First-principles data

When a freestanding (010)-oriented monoclinic Hf$_{0.5}$Zr$_{0.5}$O$_{2}$ (P21/c) thin film with a thickness of 6 cation layers (Hf and Zr on alternate atomic planes, top and bottom surfaces each with 1 × (2 F in place of one O) per 27 Å² cell) is calculated with r2SCAN+rVV10 (remark: not checked against measurements), the interlayer spacing between cation layers 1 and 2 (numbered from the surface with the higher vacuum level) is 2.603 Å, the interlayer spacing between cation layers 2 and 3 (numbered from the surface with the higher vacuum level) is 2.615 Å, the interlayer spacing between cation layers 3 and 4 (numbered from the surface with the higher vacuum level) is 2.602 Å, the interlayer spacing between cation layers 4 and 5 (numbered from the surface with the higher vacuum level) is 2.606 Å and the interlayer spacing between cation layers 5 and 6 (numbered from the surface with the higher vacuum level) is 2.604 Å.

When a freestanding ($\bar{1}$11)-oriented monoclinic ZrO$_{2}$ (P21/c) thin film with a thickness of 5 cation layers (in-plane lattice: relaxed, reference area: as cut, surfaces: bare) is calculated with r2SCAN+rVV10 (remark: not checked against measurements), the mean interplanar spacing of cation planes 1 and 2 over both film surfaces, indexed from each surface inwards is 3.192 Å and the mean interplanar spacing of cation planes 2 and 3 over both film surfaces, indexed from each surface inwards is 3.184 Å.

When an isolated slab with 8 metal-atom layers built from bulk ferroelectric Pca21 HfO$_{2}$ in the (011) orientation (polar axis along c, 2 H$_{2}$O adsorbed on each surface and 1 H⁺ transferred from the positive to the negative surface per 37 Å² cell) is calculated with r2SCAN+rVV10 (remark: not checked against measurements), the cation layer 1–2 spacing (numbering from the +P face) is 1.682 Å, the cation layer 2–3 spacing (numbering from the +P face) is 1.828 Å, the cation layer 3–4 spacing (numbering from the +P face) is 1.763 Å, the cation layer 4–5 spacing (numbering from the +P face) is 1.784 Å, the cation layer 5–6 spacing (numbering from the +P face) is 1.772 Å and the cation layer 6–7 spacing (numbering from the +P face) is 1.795 Å.